Calculated properties

Formula; Space group; System; Theory; Result
EuNi5In; R-3m; -; DFT (r2SCAN); bulk modulus 128 GPa
CaAg2ZrF8; I-4, No. 82; -; DFT (r2SCAN); volumetric mass density 4.93 g/cm3
SrSiTeO6; P312; -; DFT (r2SCAN); "electric field gradient V_zz at Te 3.36 ×10²¹ V/m²; Te quadrupolar asymmetry parameter η_Q 0.00; electric field gradient V_zz at O 10.0 ×10²¹ V/m²; O quadrupolar asymmetry parameter η_Q 0.68; O quadrupolar coupling constant C_Q (absolute value) 6.22 MHz; highest O NQR frequency 1.73 MHz"
Sr4ScRh2O9; P321, No. 150; -; DFT (r2SCAN); "E above hull 0.0 meV atom⁻¹; cohesive energy E_c 5.53 eV atom⁻¹; volumetric mass density 5.68 g/cm3"
C16H13Cl2N3S; C2/c, No. 15; -; r²SCAN+rVV10; conduction-band effective mass 3.90 mₑ
Sr2RuGaN; P4/mmm; 99Ru Mössbauer spectrum; DFT (r2SCAN); "Ru Mössbauer shift δ (w.r.t. Ru metal) -0.09 mm/s; Ru quadrupole coupling constant -1.41 mm/s; electric field gradient V_zz at Ru -18.2 ×10²¹ V/m²; Ru quadrupolar asymmetry parameter η_Q 0.00"
RbPa(PO4)2; P-3, No. 147; -; DFT (r2SCAN); "phosphorus 3p occupation number per atom 1.0; centroid of the occupied P 3p PDOS (E_VBM = 0) -4.67 eV; oxygen 2p occupation number per atom 4.9; centroid of the occupied O 2p PDOS (E_VBM = 0) -2.55 eV"
L21 Rh2FeSn; -; -; hybrid DFT (HSE06); theoretical band gap E_g 0.00 eV